* Zr3NbN4 (space group No. 74): r2SCAN meta-GGA E_f -1.77 eV atom⁻¹
* BiVS4 (space group No. 10), +1.5% uniaxial strain parallel to [010]: DFT-LDA magnetic moment per atom 0.00 μB per atom